Relaxed structures from a DFT study of the gas-phase insertion ZrF4 + SiF2 → Zr(SiF3)F3

They can include metastable forms and fragments. Learned potentials proposed many of the starting structures.

A free molecule (6 F, 1 Si and 1 Zr atoms, singlet), relaxed in ωB97X-D3(BJ):
8
pbc="F F F"
Zr 0.44 -0.932 0.957
F 0.248 -2.631 0.158
F -0.677 -0.707 2.462
F 2.242 -0.502 1.318
F -1.944 0.668 -1.326
Si -0.419 0.888 -0.91
F -0.313 2.394 -0.394
F 0.423 0.823 -2.264

An intermediate (6 F, 1 Si and 1 Zr atoms, singlet), relaxed in ωB97X-D3(BJ):
8
pbc="F F F"
Zr 0.451 -0.238 0.567
F 1.641 1.079 1.209
F -1.136 1.298 0.025
F -0.493 -0.821 2.095
F 1.554 -1.696 0.099
F 0.472 0.595 -1.55
Si -1.275 0.677 -1.606
F -1.213 -0.894 -0.839
